Calculated properties

CoSbO2I in P21/m, no. 11 was studied in r2SCAN+U+rVV10, where its in-plane electron mass equals 13 m0, its electron density-of-states effective mass equals 11 m0, its Nc at 300 K equals 9.5e+20 per cm³, its spacing of the two lowest conduction bands in the spin channel of the CBM equals 0.00 eV, its effective mass of holes equals 1.2 m0 and its hole mass mh along the layers equals 0.85 m0.

nickel iridium germanide (NiIrGe) in Pnma, no. 62 was studied in DFT (r2SCAN), where its nearest-neighbour Ni–Ge distance equals 2.44 Å and its nearest-neighbour Ir–Ge distance equals 2.46 Å.